compound  case  functional  remark  minimum E_seg with respect to an equivalent bulk NiSi site (negative if bound) [eV]
Cu on the Ni site at the (111) twin boundary in MnP-type NiSi  solute coverage 0.88 atoms/nm²  PBEsol  not checked against measurements  -0.52